Simulation summary

Calculations on N on O's site next to a vacancy of O in InGaZnO4 (space group P2/m) (Ga and Zn ordered in rows, charge +1, Cs symmetry) with PBEsol at r2SCAN's lattice yield an average distance between the defect N atom and 2 neighboring Ga atoms of 1.879 Å.